Calculated properties

Q: What does PET-OMat-S (machine-learned potential) give for TaNbP2 [Cm]?
A: The volume is 16.0 Å³ per atom.